DFT results

PBEsol ΔSCF on r²SCAN+rVV10 geometries run on bare Pd(111), surface Pd atom (bonded to 9 Pd, and to C of the adsorbate; 0.2 Å above the adsorbate-free surface's top heavy atom; one of 5 alike) beside reacted Mo(CO)6 (split into C5MoO5 (on Pd) and CO (on Pd)), coverage 0.95 per nm² (remark: its lab check passed, but had no case like this; other products may be lower) finished: core-level Pd 3d5/2 binding energy (from the Fermi level, calibrated to one measured line) = 335.55 eV, core-level Pd 3d5/2 binding-energy shift (relative to the substrate's own line) = 0.46 eV